Calculated properties

When rhombohedral Au4 Ga1 Mg2 Sn1 [No. 166] is calculated with DFT-r2SCAN, the nearest neighbours (Au–Ga) is 2.73 Å, the nearest neighbours (Mg–Au) is 2.77 Å and the nearest neighbours (Au–Sn) is 2.93 Å.
When rhombohedral Br6 Ca1 Mn1 Na2 [No. 146] is calculated with r2SCAN+U+rVV10, the nearest neighbours (Mn–Br) is 2.68 Å, the nearest neighbours (Ca–Br) is 2.85 Å and the nearest neighbours (Na–Br) is 2.85 Å.
We ran DFT-r2SCAN on CuAg2Zn8 [C2/m] and found that its nearest neighbours (Zn–Zn) is 2.61 Å, its nearest neighbours (Cu–Zn) is 2.64 Å and its nearest neighbours (Ag–Zn) is 2.70 Å.
When Nb6HI11 [Pccn] is calculated with r2SCAN+rVV10, the nearest neighbours (Nb–H) is 2.01 Å and the nearest neighbours (Nb–I) is 2.85 Å.
We ran DFT-r2SCAN on rhombohedral C4 Cd3 O12 Tl1 [No. 155] and found that its nearest neighbours (C–O) is 1.28 Å, its nearest neighbours (Cd–O) is 2.25 Å and its nearest neighbours (Tl–O) is 2.52 Å.
We ran r2SCAN+rVV10 on Fr2TmAgCl6 [Fm-3m] and found that its nearest neighbours (Tm–Cl) is 2.58 Å, its nearest neighbours (Ag–Cl) is 2.72 Å and its nearest neighbours (Fr–Cl) is 3.75 Å.
When monoclinic Br12 Cs4 Na1 Pu3 [No. 12] is calculated with r2SCAN+U, the nearest neighbours (Pu–Br) is 2.92 Å, the nearest neighbours (Na–Br) is 2.96 Å and the nearest neighbours (Cs–Br) is 3.59 Å.
When tetragonal Ba5 In1 Zn2 [No. 140] is calculated with DFT-r2SCAN, the nearest neighbours (Zn–Zn) is 2.48 Å, the nearest neighbours (Ba–Zn) is 3.59 Å and the nearest neighbours (Ba–In) is 3.70 Å.
When orthorhombic Pd1 Sn3 V12 [No. 47] is calculated with DFT-r2SCAN, the nearest neighbours (V–V) is 2.34 Å, the nearest neighbours (V–Pd) is 2.69 Å and the nearest neighbours (V–Sn) is 2.75 Å.
When GeSe2F5 [C2/m] is calculated with r2SCAN+rVV10, the nearest neighbours (Ge–F) is 1.75 Å and the nearest neighbours (Se–Se) is 2.38 Å.
We ran r2SCAN+rVV10 on rhombohedral Cs4 Sb2 Zn1 [No. 166] and found that its nearest neighbours (Zn–Sb) is 2.47 Å, its nearest neighbours (Cs–Sb) is 3.80 Å and its nearest neighbours (Cs–Zn) is 3.87 Å.
We ran DFT-r2SCAN on BaCuO2 [P4/mmm] and found that its nearest neighbours (Cu–O) is 1.98 Å and its nearest neighbours (Ba–O) is 2.76 Å.
We ran DFT-r2SCAN on NbVGa2 [P4/mmm] and found that its nearest neighbours (Ga–Ga) is 2.74 Å and its nearest neighbours (Nb–V) is 2.74 Å.
We ran r2SCAN+rVV10 on triclinic Br6 Cs2 Hg1 Zn2 [No. 2] and found that its nearest neighbours (Zn–Br) is 2.36 Å, its nearest neighbours (Cs–Br) is 3.58 Å and its nearest neighbours (Hg–Zn) is 3.58 Å.
We ran DFT-r2SCAN on monoclinic Bi1 Ni1 Zn1 [No. 11] and found that its nearest neighbours (Ni–Zn) is 2.49 Å and its nearest neighbours (Ni–Bi) is 2.69 Å.
When monoclinic Cl8 Pb1 Pu1 Tl2 [No. 10] is calculated with r2SCAN+rVV10, the nearest neighbours (Pu–Cl) is 2.56 Å, the nearest neighbours (Pb–Cl) is 2.83 Å and the nearest neighbours (Tl–Cl) is 3.00 Å.
When monoclinic Co3 P2 Sr1 [No. 12] is calculated with DFT-r2SCAN, the nearest neighbours (Co–P) is 2.17 Å and the nearest neighbours (Sr–P) is 3.12 Å.
We ran DFT-r2SCAN on MgCo5Zn7 [Imm2] and found that its nearest neighbours (Co–Co) is 2.39 Å, its nearest neighbours (Co–Zn) is 2.45 Å and its nearest neighbours (Mg–Zn) is 2.71 Å.
We ran r2SCAN+U on orthorhombic Al1 Cs1 Cu1 F6 [No. 62] and found that its nearest neighbours (Al–F) is 1.79 Å, its nearest neighbours (Cu–F) is 1.90 Å and its nearest neighbours (Cs–F) is 3.06 Å.
We ran r2SCAN+rVV10 on C10H18O4Sn2 [P-1] and found that its nearest neighbours (H–C) is 1.09 Å, its nearest neighbours (C–O) is 1.25 Å and its nearest neighbours (Sn–C) is 2.12 Å.
When orthorhombic Am1 Cs1 Sc1 Se5 [No. 63] is calculated with r2SCAN+rVV10, the nearest neighbours (Se–Se) is 2.33 Å, the nearest neighbours (Sc–Se) is 2.68 Å, the nearest neighbours (Am–Se) is 2.89 Å and the nearest neighbours (Cs–Se) is 3.60 Å.
We ran DFT-r2SCAN on orthorhombic Cm3NbO7 [No. 63] and found that its nearest neighbours (Nb–O) is 1.98 Å and its nearest neighbours (Cm–O) is 2.28 Å.
When tetragonal B1 Mg1 Pd2 Rh1 [No. 123] is calculated with DFT-r2SCAN, the nearest neighbours (Rh–B) is 2.03 Å, the nearest neighbours (Pd–B) is 2.07 Å and the nearest neighbours (Mg–Pd) is 2.90 Å.
We ran DFT-r2SCAN on cubic Mo1 Ti1 V1 W1 [No. 216] and found that its nearest neighbours (Ti–Mo) is 2.71 Å and its nearest neighbours (V–W) is 2.71 Å.